First-principles data

monoclinic ZrO2 in P21/c, Ge on Zr's site next to interstitial O, charge +1, spin 1/2, about C1 symmetry, nucleus: Zr with 8 O at 2.05 to 2.84 Å, 2.84 Å from the atom with the most spin; PBEsol on HSE06 geometries; ⁹¹Zr quadrupole coupling constant C_Q -59.2 MHz; spin density integrated over the atom's Voronoi cell -0.003 electrons